DFT results

With DFT (PBEsol), we obtain for WVN2 (space group P-6m2) an elastic-constant Debye temperature T_D of 718.4 K. With DFT (PBEsol), we obtain for cristobalite-like GeSe2 (space group I-42d, #122) an elastic-constant Debye temperature T_D of 169.2 K. With DFT (PBEsol), we obtain for ZrCO4 (space group I41/amd) an elastic-constant Debye temperature T_D of 750.1 K. Calculations on Al2RhTa (space group P4/mmm, #123) with r2SCAN meta-GGA yield an elastic-constant Debye temperature T_D of 394.2 K. Calculations on TaVW2 (space group P4/mmm, #123) with DFT (PBEsol) yield an elastic-constant Debye temperature T_D of 305.4 K. Calculations on L10 PtZn (space group P4/mmm) with r2SCAN meta-GGA yield an elastic-constant Debye temperature T_D of 299.9 K. With DFT (PBEsol), we obtain for AlCu (space group R-3m, #166) an elastic-constant Debye temperature T_D of 400.2 K. With DFT (PBEsol), we obtain for GaAl2N3 (space group I-4m2) an elastic-constant Debye temperature T_D of 776.2 K.